DFT results

Compound & Symmetry & Case & Method & Result & experiment \\
\hline
Ti$_3$PdAg$_2$ & P4/mmm, no. 123 & - & DFT-PBEsol & electronic density of states near the Fermi level (within about 0.2 eV) 1.272 states/eV per atom; DOS spin polarization near E$_F$ -3.41 %; maximum site-projected spin moment 0.241 Bohr magnetons; ħω_p (directional average) 5.288 eV; in-plane Drude plasma frequency 5.516 eV; Drude plasma energy ħω_p along the c axis 4.801 eV & - \\
Cu3Ni & Pmm2 & - & DFT-PBEsol & electronic density of states near the Fermi level (within about 0.2 eV) 0.543 states/eV per atom; average electron speed at the Fermi level 4.446 10⁵ m/s; ħω_p (directional average) 5.775 eV; mean ρ$_0$ × λ over crystal directions 7.964 10⁻¹⁶ Ω m² & - \\
MnFe$_2$Si & Fm$\bar{3}$m, no. 225 & - & WC & electronic density of states near the Fermi level (within about 0.2 eV) 0.996 states/eV per atom; average electron speed at the Fermi level 1.339 10⁵ m/s; DOS spin polarization near E$_F$ 98.05 %; maximum site-projected spin moment 2.324 Bohr magnetons & - \\
CaLaRuNi & Amm2, no. 38 & - & DFT (LDA) & electronic density of states near the Fermi level (within about 0.2 eV) 1.037 states/eV per atom; average electron speed at the Fermi level 2.140 10⁵ m/s & - \\
Mo$_3$Au$_2$ & I4/mmm, no. 139 & - & r²SCAN+SOC & electronic density of states near the Fermi level (within about 0.2 eV) 0.718 states/eV per atom & - \\
Nb$_2$C (niobium hemicarbide) & P$\bar{3}$m1, no. 164 & - & AM05 & electronic density of states near the Fermi level (within about 0.2 eV) 0.496 states/eV per atom; average electron speed at the Fermi level 2.922 10⁵ m/s & - \\
CsCl-type MgLa & - & - & DFT-HSE06 & electronic density of states near the Fermi level (within about 0.2 eV) 0.776 states/eV per atom; average electron speed at the Fermi level 4.576 10⁵ m/s & - \\
Ti$_5$Sn & Cmmm, no. 65 & - & DFT-PBEsol & electronic density of states near the Fermi level (within about 0.2 eV) 1.210 states/eV per atom; ħω_p (directional average) 2.517 eV; mean ρ$_0$ × λ over crystal directions 17.68 10⁻¹⁶ Ω m² & - \\
AlBNP & Pmm2 & - & DFT-PBEsol & electronic density of states near the Fermi level (within about 0.2 eV) 0.169 states/eV per atom; average electron speed at the Fermi level 8.482 10⁵ m/s; ħω_p (directional average) 5.646 eV; mean ρ$_0$ × λ over crystal directions 14.53 10⁻¹⁶ Ω m² & - \\
Mo$_3$Rh & Immm, no. 71 & - & optB88-vdW & electronic density of states near the Fermi level (within about 0.2 eV) 1.038 states/eV per atom; average electron speed at the Fermi level 3.587 10⁵ m/s & - \\
Zr$_2$S & P6$_3$/mmc, no. 194 & uniaxially strained by +0.75% along [0001] & DFT-PBEsol & electronic density of states near the Fermi level (within about 0.2 eV) 0.458 states/eV per atom; energy relative to the unstrained structure 0.775 meV/atom; uniaxial stress (tension positive) 1.549 GPa & - \\
Zr3AuZn2 & P4mm & - & DFT (LDA) & electronic density of states near the Fermi level (within about 0.2 eV) 0.497 states/eV per atom & - \\
Sr$_2$Au & Cmce, no. 64 & - & v2-sregTM & electronic density of states near the Fermi level (within about 0.2 eV) 0.835 states/eV per atom & - \\
D03 triiron aluminide & - & biaxially strained by +1.2% in the (111) plane & DFT-PBEsol & electronic density of states near the Fermi level (within about 0.2 eV) 0.891 states/eV per atom; average electron speed at the Fermi level 2.420 10⁵ m/s; DOS spin polarization near E$_F$ -40.79 %; maximum site-projected spin moment 2.384 Bohr magnetons; energy relative to the unstrained structure 4.171 meV/atom; mean in-plane normal stress in the tension-positive convention 5.076 GPa & unstrained Fe3Al (ordered bcc, Fm-3m): ordered moment 2.14 μB (for Fe, Fe site with eight Fe neighbours) \\
FeCd$_2$Ag & P4/mmm, no. 123 & - & PBEsol+SOC & electronic density of states near the Fermi level (within about 0.2 eV) 0.603 states/eV per atom; maximum site-projected spin moment 2.538 Bohr magnetons; magnitude of the largest atomic orbital magnetic moment 0.082 Bohr magnetons & - \\
Au$_3$Cu$_5$ & Cmmm, no. 65 & biaxially strained by -2.4% in the (001) plane & HISS+SOC & electronic density of states near the Fermi level (within about 0.2 eV) 0.261 states/eV per atom; energy relative to the unstrained structure 7.490 meV/atom; mean in-plane normal stress in the tension-positive convention -3.364 GPa & - \\
TaW$_2$MoP$_4$ & P3m1, no. 156 & - & LDA (VWN) & electronic density of states near the Fermi level (within about 0.2 eV) 0.442 states/eV per atom & - \\
WMoSiGe3 & Cm & - & DFT-PBEsol & electronic density of states near the Fermi level (within about 0.2 eV) 0.202 states/eV per atom; G$_H$ 157.8 GPa; Young's modulus (Voigt–Reuss–Hill average) 372.9 GPa; Hill-averaged Poisson ratio 0.181; polycrystalline P-wave velocity 6.350 km/s; isotropic aggregate V$_S$ 3.963 km/s & - \\
AuBiOSe & Cmme, no. 67 & - & DFT (LDA) & electronic density of states near the Fermi level (within about 0.2 eV) 0.034 states/eV per atom; G$_H$ 30.24 GPa; Young's modulus (Voigt–Reuss–Hill average) 82.19 GPa; Hill-averaged Poisson ratio 0.359; polycrystalline P-wave velocity 3.532 km/s; isotropic aggregate V$_S$ 1.658 km/s & - \\
ordered Sn$_{0.4}$Ge$_{0.2}$Si$_{0.4}$ & R$\bar{3}$m, no. 166 & biaxially strained by -1.6% in the (0001) plane & r²SCAN+SOC & electronic density of states near the Fermi level (within about 0.2 eV) 0.126 states/eV per atom; energy relative to the unstrained structure 5.738 meV/atom; mean in-plane normal stress in the tension-positive convention -2.181 GPa & - \\
BaPtGaSn$_2$ & Imm2, no. 44 & - & DFT (LDA) & electronic density of states near the Fermi level (within about 0.2 eV) 0.396 states/eV per atom & - \\
BaScSb & P4/nmm & - & DFT-HSE06 & electronic density of states near the Fermi level (within about 0.2 eV) 0.607 states/eV per atom & - \\
ordered Hf$_{0.5}$Zr$_{0.5}$B & P4/mmm, no. 123 & - & optB88-vdW & electronic density of states near the Fermi level (within about 0.2 eV) 0.573 states/eV per atom; average electron speed at the Fermi level 6.429 10⁵ m/s & - \\
Sc$_2$ZnIn & Fm$\bar{3}$m, no. 225 & at the lattice parameters of Sc$_2$ZnAl & SOGGA & electronic density of states near the Fermi level (within about 0.2 eV) 0.764 states/eV per atom; average electron speed at the Fermi level 2.592 10⁵ m/s & - \\